First-principles data

Q: What does GGA-PBEsol give for the band of the wag of SiH2 bonded to two Si (one mode per cell) at the reacting site before the step Si2H5* → SiH* + SiH4(g) (at two bonded surface atoms (Si-Si2H5 and Si-H)) on otherwise H-covered Si(110) (1.3 nm² cell) (remark: not checked against measurements)?
A: The IR intensity per cell with the field normal to the surface is 59 km/mol.

Q: What does rev-vdW-DF2 give for the band of the antisymmetric Si-C stretch of CH3 bonded to Si (mixed with the rock of CH3 bonded to Si; skeletal bend at Si bonded to two C, N and O; one mode per cell) at the reacting site after the step O-H* + SiMe3(NMe2) → O-SiMe2(NMe2)* + CH4 on amorphous SiO2 with 4.1 OH per nm² (1.5 nm² cell) (remark: not checked against measurements; one small patch, and a learned potential made the glass; the product may have lower forms)?
A: The IR intensity per cell with the field normal to the surface is 1.2 km/mol.

Task: estimate the rev-vdW-DF2 result for the band of the Hf-Cl stretch of Cl bonded to Hf (mixed with the skeletal bend at Hf bonded to seven O; 2 modes per cell) at the reacting site after the step O-HfCl3* + H2O → O-HfCl2(OH)* + HCl (earlier: HfCl4 binds at O-H and loses Cl as HCl) on hydroxylated m-HfO₂(1̄11) with 2.3 terminal and 2.3 bridging OH groups per nm² (cell area 1.3 nm²) (remark: not checked against measurements; the product may have lower forms; less sure, as it couples to atoms that were held).
Answer: IR intensity per cell with the field normal to the surface 33 km/mol

Q: What does rev-vdW-DF2 give for the band of the N-H stretch of hydrogen-bonded NH bonded to Hf and Si (one mode per cell) at the reacting site after the step N-H* + HfCp(NMe2)3 → N-Hf(C5H5)(NMe2)2* + HNMe2 on β-Si₃N₄(0001) with NH₂ and NH coverages of 6.0 and 6.0 nm⁻² (cell area 1.5 nm²) (remark: not checked against measurements; the product may have lower forms)?
A: The IR intensity per cell with the field normal to the surface is 46 km/mol.

Task: estimate the r2SCAN+rVV10 result for the band of the bend of OH bonded to two Al (one mode per cell) at the reacting site before the step O-MoF5* + H2O → O-MoF4(OH)* + HF (earlier: MoF6 binds at O-H and loses F as HF) on hydroxylated alpha-Al₂O₃ (0001) carrying 15.3 × 10¹⁴ bridging OH/cm² (cell area 1.4 nm²) (remark: not checked against measurements; less sure, as it couples to atoms that were held).
Answer: IR intensity per cell with the field normal to the surface 0.3 km/mol

Task: estimate the rev-vdW-DF2 result for the band of the torsion of CH3 bonded to N (mixed with the torsion of CH3 bonded to C; one mode per cell) at the reacting site after the step N-H* + Hf(NEtMe)4 → N-Hf(NEtMe)3* + HNEtMe on AlN(101̄0) fully covered with Al–NH₂ and N–H groups (one adsorbate per top-layer Al or N) (cell area 0.9 nm²) (remark: not checked against measurements; the product may have lower forms; less sure, as it couples to atoms that were held).
Answer: IR intensity per cell with the field normal to the surface 0.0 km/mol